| compound | symmetry | case | theory | remark | result |
|---|---|---|---|---|---|
| (100)-oriented AgCaAsO4 surface | I-4, #82 | 11.1 Å thick layer | MACE-MPA-0 (machine-learned potential) | - | specific surface energy 0.53 J m⁻² |
| RuV2Ta | F-43m, #216 | - | DFT-PBEsol | - | volume per atom 14.1 A^3/atom |
| TeSe2 | - | neutral selenium vacancy (V_{Se}) in a sheet, 36-atom supercell | HSE12 | doubtful: the cells may differ in a second way, such as a distortion that only some of them made, so their differences needn't come from the stated change | computed largest energy gap near the Fermi level 1.462 eV; computed energy separation between the highest filled and lowest empty states 1.462 eV |
| V8Al | C2/m | - | GAM | - | volume per atom 13.7 A^3/atom |
| Au8Pt4Ca | C2/m, #12 | substitutional silver on the gold site (Ag_{Au}) (next to 6 Au and 4 Pt), 1 in every 16 substituted | SevenNet-l3i5 (machine-learned potential) | - | energy of substitution 0.11 eV |
| AuAg2Ni9C3 | P-3m1, #164 | - | SevenNet-0 (machine-learned potential) | - | shear sound speed (polycrystalline) 1.823 km/s; θD from elastic constants 274.2 K |
| IrAlF6 | R-3 | (10-10) surface, 7.1 Å film | DFT-r2SCAN | - | computed minimum vertical band gap 0.719 eV |
| Al7CuNiPt3 | Amm2, #38 | neutral aluminum vacancy (V_{Al}) (site 2 of 5), supercell size: 24 atoms, reference: pure elements | MS-PBEl | doubtful: it includes the strain energy of another functional's geometry | energy of formation 2.60 eV |
| GaFe4Sc | F-43m, #216 | substitutional hafnium on the scandium site (Hf_{Sc}), 1 in every 4 substituted | PET-OMat-S (machine-learned potential) | - | energy of substitution -0.21 eV |
| Sn2Nb2ZrHf | I4mm, #107 | substitutional gallium on the tin site (Ga_{Sn}) (next to 4 Hf, 4 Nb and 1 Zr), 1 in every 10 substituted | r2SCAN+rVV10+SOC | doubtful: it includes the strain energy of another functional's geometry | energy of substitution -0.12 eV |
| RuMnScSi2 | I-4m2, #119 | - | DFT-PBEsol | - | B0 163 GPa |
| LuNaSe2 | R-3m, #166 | - | PET-OMAD-S (machine-learned potential) | - | volume per atom 24.3 A^3/atom |
| Ir2Ru3Sc6 | Immm, #71 | - | DFT-r2SCAN | - | mean interatomic distance between ruthenium and its 8 nearest neighbouring atoms 2.763 Å |
| CaAlTaO5 | C2/c | Ge substituting for Al, 1 in 4 | DFT-r2SCAN | - | total magnetic moment per cell 0.999 μ_B; largest on-site spin moment 0.202 μ_B |
| (10-10)-oriented PtZrSi surface | P-62m, #189 | 15.1 Å thick layer | DFT-PBEsol | - | work function φ 4.57 eV |
| ordered Sr2Sb0.5As0.5 | P4/mmm, #123 | substitutional calcium on the strontium site (Ca_{Sr}), 1 in every 16 substituted | DFT-r2SCAN | - | lattice parameter a 5.367 Å; lattice constant c 7.637 Å; average bond length at the dopant site (10 nearest neighbors) 3.567 Å; volume change per atom -0.993 % |